amorphous In-Ga-Zn oxide (In:Ga:Zn = 1:1:4), H atom (neighbours Zn at 1.64 Å (which has 3 O), Zn at 1.73 Å (4 O); nearest O at 2.68 and 2.73 Å) at an O vacancy with one H 2.2 Å away (charge 0; as H on metal; the missing O was bonded to 4 Zn; the metals nearest to the vacant site are Zn at 1.5 Å, Zn at 2.3 Å, Zn at 2.9 Å, Zn at 3.1 Å and Zn at 3.2 Å) | r²SCAN (remark: not checked against measurements; a learned potential made the glass; it may ionize in a larger cell; this form is never the stable one in HSE06) | isotropic ¹H hyperfine coupling: 21.8 MHz | principal ¹H hyperfine value (smallest in size): 20.2 MHz | principal ¹H hyperfine value (middle in size): 20.6 MHz | principal ¹H hyperfine value (largest in size): 24.6 MHz
low-density amorphous InGaZnO4 (5.53 g/cm³), H atom (neighbours Zn at 1.64 Å (which has 2 O), In at 2.01 Å (4 O); nearest O at 2.74 and 2.80 Å) at an O vacancy holding one H (charge 0; as H on metal; the missing O was bonded to 1 In and 2 Zn; nearest metals Zn at 1.5 Å, Zn at 2.2 Å, In at 2.3 Å, Ga at 3.0 Å and Zn at 3.4 Å) | HSE06 on r2SCAN geometries (remark: not checked against measurements; a learned potential made the glass; it may ionize in a larger cell; this form is never the stable one in HSE06) | isotropic ¹H hyperfine coupling: 128 MHz | principal ¹H hyperfine value (smallest in size): 120 MHz | principal ¹H hyperfine value (middle in size): 122 MHz | principal ¹H hyperfine value (largest in size): 141 MHz
a-Ga-Zn-O (cation ratio Ga:Zn = 5:1), H that isn't a hydroxyl's at an O vacancy holding one H (charge 0; with one electron trapped on metals) | HSE06 on r2SCAN geometries (remark: not checked against measurements; a learned potential made the glass; such forms are almost never the stable ones; some sites may ionize in a larger cell; some sites aren't minima in HSE06) | isotropic ¹H hyperfine coupling (mean over 32 sites): 88 MHz | isotropic ¹H hyperfine coupling (lowest of 32 sites): -1.0 MHz | isotropic ¹H hyperfine coupling (highest of 32 sites): 266 MHz | scatter (1σ) of the isotropic ¹H hyperfine coupling (over 32 sites): 81 MHz | isotropic ¹H hyperfine coupling (mean over the 5 sites where it's bonded to 1 Ga): 24 MHz | isotropic ¹H hyperfine coupling (mean over the 16 sites where it's bonded to 2 Ga): 92 MHz
amorphous 10:1:1 indium-gallium-zinc oxide, H atom (neighbours Ga at 1.61 Å (which has 3 O); nearest O at 2.68 and 2.79 Å) at an O vacancy holding one H (charge 0; as H on metal; the missing O was bonded to 2 In and 1 Ga; nearest metals Ga at 2.1 Å, In at 2.4 Å, In at 2.8 Å, In at 3.2 Å and In at 3.5 Å) | r²SCAN (remark: not checked against measurements; a learned potential made the glass; it may ionize in a larger cell; this form is never the stable one in HSE06) | isotropic ¹H hyperfine coupling: 29.7 MHz | principal ¹H hyperfine value (smallest in size): 28.1 MHz | principal ¹H hyperfine value (middle in size): 28.8 MHz | principal ¹H hyperfine value (largest in size): 32.2 MHz
amorphous In-Ga-Zn oxide (In:Ga:Zn = 3:2:1), H atom (neighbours Ga at 1.57 Å (which has 3 O), Zn at 1.95 Å (4 O); nearest O at 2.36 and 2.57 Å) at an O vacancy with one H 3.3 Å away (charge 0; as H on metal; the missing O was bonded to 1 Ga and 3 Zn; the metals nearest to the vacant site are Ga at 1.7 Å, In at 1.9 Å, Zn at 2.2 Å, Ga at 3.3 Å and In at 3.8 Å) | HSE06 on r2SCAN geometries (remark: not checked against measurements; a learned potential made the glass; this form is never the stable one in HSE06) | isotropic ¹H hyperfine coupling: 5.4 MHz | principal ¹H hyperfine value (smallest in size): 4.0 MHz | principal ¹H hyperfine value (middle in size): 4.3 MHz | principal ¹H hyperfine value (largest in size): 8.0 MHz